At the DFT-r2SCAN level, Al2ScB3N6 [P31m] (remark: doubtful: it includes the strain energy of another functional's geometry) shows an energy of mixing from AlBN2 and ScBN2 in the P3m1 structure of 7.295 meV/atom.
At the vdW-DF3-opt2 level, Sc2AlB3N6 [P31m] (remark: doubtful: the cell and its end members may not have kept one structure) shows an energy of mixing from AlBN2 and ScBN2 in the P3m1 structure of 15.31 meV/atom.